Simulation summary

Compound  Symmetry  System  Theory  Remark  Result
V9Sr6O2S22  P-1, No. 2  -  DFT-HSE06  -  optical dielectric constant 10.5; index of refraction 3.24; birefringence 1.692; normal-incidence reflectivity from ε∞ 0.279; electronic polarizability volume 146 Å³ per formula unit
Y2BaTe4  Pnma, No. 62  T/K = 300  r2SCAN+rVV10  -  heat-carrier mean free path (median) 22 nm; median vg of heat-carrying phonons 1.7 km s⁻¹; median lifetime of heat-carrying phonons 13 ps
Gd2CBr  P63/mmc, No. 194  -  DFT-r2SCAN  -  one-dimensional rms displacement of Gd atoms at 298 K 0.074 Å; one-dimensional rms displacement of C atoms at 298 K 0.088 Å; one-dimensional rms displacement of Br atoms at 298 K 0.095 Å
AlGaCu2S4  I-4, No. 82  -  DFT-r2SCAN  signs depend on the cell's orientation  electronic EO coefficient r41^el -0.19 pm/V; electronic EO coefficient r63^el -0.18 pm/V; electronic EO coefficient r51^el 0.25 pm/V; electronic EO coefficient r13^el 0.24 pm/V
HfSe2 (hafnium diselenide)  R-3m, No. 166  holes in the valence band  HSE06 + SOC  -  peak τ-scaled power factor σS²/τ at room temperature under the constraint abs(S) ≥ 100 μV K⁻¹ 4.8 ×10¹⁰ W/(m K² s)
Mg2BaGe2  I4/mmm, No. 139  -  DFT-r2SCAN  -  temperature coefficient of resistivity at room temperature 0.35 % per K; ρ(77 K) 12 micro-ohm cm; current-weighted electron mean free path at room temperature 11 nm; Drude relaxation time at room temperature 20 fs; Wiedemann–Franz electronic thermal conductivity at room temperature 11 W/m·K; ħω_p 1.9 eV
Cu3VTe2S2  Cmm2  -  DFT-r2SCAN  -  na 3.137; refractive index nb (E ∥ b) 2.882; refractive index nc (E ∥ c) 2.835
RbMgPO4·6H2O  Pmn21  -  r2SCAN+rVV10  has imaginary modes; without LO-TO splitting  maximum zone-center phonon frequency (no LO-TO splitting) 3538 cm-1